Q: What does r2SCAN+SOC give for Nb6Mo6Pb2SiGe (R3, rhombohedral) (remark: doubtful: it includes the strain energy of another functional's geometry)?
A: The energy of mixing from Nb3Mo3PbGe and Nb3Mo3PbSi in the R3 structure is -0.825 meV/atom.